{"compound": "AlB2-type MgB2", "space_group": "P6/mmm", "system": "Ge substituting for Mg, 1 in 8", "method": "hybrid DFT (HSE06)", "electronic DOS in a window of about ±0.4 eV centered on the Fermi energy [states/eV per atom]": 0.174}
{"compound": "LaIrZn", "space_group": "Imma", "method": "HSE12s", "electronic DOS in a window of about ±0.4 eV centered on the Fermi energy [states/eV per atom]": 0.529}
{"compound": "La4BiTe7", "space_group": "P-4m2", "method": "N12", "remark": "doubtful", "electronic DOS in a window of about ±0.4 eV centered on the Fermi energy [states/eV per atom]": 0.284}
{"compound": "MnFeCo2Ni4", "space_group": "P4/mmm", "system": "Ru_Co (next to 4 Mn and 8 Ni), sublattice concentration 1/8", "method": "DFT (r2SCAN)", "electronic DOS in a window of about ±0.4 eV centered on the Fermi energy [states/eV per atom]": 0.625, "degree of spin polarisation around EF [%]": -38.21, "max. atomic spin moment ms [Bohr magnetons]": 3.495}
{"compound": "Y3Sb2Se", "space_group": "P-3m1", "system": "P substituting for Se, 1 in 4", "method": "r2SCAN+SOC", "electronic DOS in a window of about ±0.4 eV centered on the Fermi energy [states/eV per atom]": 0.258}
{"compound": "SrMg2PtGe", "space_group": "I4mm", "system": "Pt_i^{0}, 25 atoms per supercell", "method": "hybrid DFT (HSE06)", "electronic DOS in a window of about ±0.4 eV centered on the Fermi energy [states/eV per atom]": 0.361}
{"compound": "Sc3Pd4Ag", "space_group": "R-3m", "system": "Co_Pd (next to 3 Ag, 6 Pd and 5 Sc), sublattice concentration 1/16", "method": "WC", "electronic DOS in a window of about ±0.4 eV centered on the Fermi energy [states/eV per atom]": 0.624}
{"compound": "Ta7Mo", "space_group": "C2/m", "system": "Nb_Ta (next to 8 Ta), sublattice concentration 1/28", "method": "DFT (LDA)", "electronic DOS in a window of about ±0.4 eV centered on the Fermi energy [states/eV per atom]": 1.191}